HSE06 gives the In-Ca pair (In<sub>Hf</sub>–Ca<sub>Hf</sub>) in monoclinic HfO<sub>2</sub> a binding energy of the complex for (Ca<sub>Hf</sub>–In<sub>Hf</sub>)<sup>3-</sup> from Ca<sub>Hf</sub><sup>2-</sup> + In<sub>Hf</sub><sup>-</sup> (positive if bound) of -0.33 eV.